crystal, space group, theory, modulus of rigidity [GPa], Young modulus [GPa]
trigonal Cu₆PtTe₆, "P3̄1m, No. 162", r2SCAN+rVV10, 19, 50
tetragonal BaYHO₂, "P4/mmm, No. 123", DFT (r2SCAN), 59, 146
orthorhombic Y₂InN, "Cmcm, No. 63", DFT (r2SCAN), 65, 157
orthorhombic ordered Rb₀.₂₅K₀.₂₅Li₀.₅MnAs, "Pmma, No. 51", DFT (r2SCAN), 23, 56
Cu2Bi3I2, R-3m, r2SCAN+rVV10, 7, 19
tetragonal TiSi₉C₁₀, "P4̄m2, No. 115", r2SCAN+rVV10, 147, 360
TaNi4Be, R3m, DFT (r2SCAN), 112, 289
rhombohedral Hf₂Ta₅Fe₆, "R3̄m, No. 166", DFT (r2SCAN), 86, 221
triclinic S₆O₁₇, "P1, No. 1", DFT (r2SCAN), 6, 14
tetragonal HgBeTe₂, "P4̄2c, No. 112", r2SCAN+rVV10, 23, 60
cubic ordered Ba₀.₂₅Sr₀.₇₅O, "Pm3̄m, No. 221", DFT (r2SCAN), 52, 130
orthorhombic AgPSe, "Pnma, No. 62", DFT (r2SCAN), 14, 37